Within DFT-PBE, Cr6 N2 Rh1 Ru1 (space group P4/mmm, No. 123) is found to have a volumetric mass density of 8.180 g/cm^3, an average nearest-neighbor distance of 2.059 Å, a cell parameter a of 3.808 Å, a unit-cell parameter c of 7.615 Å and an average of the 12 shortest interatomic distances from the Rh site of 2.706 Å. In3 Ni2 Pd1 (space group Cmmm, No. 65) was studied in DFT (r2SCAN), where its volumetric mass density equals 8.640 g/cm^3, its average nearest-neighbor distance equals 2.658 Å, its cell parameter a equals 5.418 Å, its lattice parameter b equals 9.227 Å, its unit-cell parameter c equals 4.369 Å and its average of the 10 shortest interatomic distances from the Pd site equals 2.711 Å.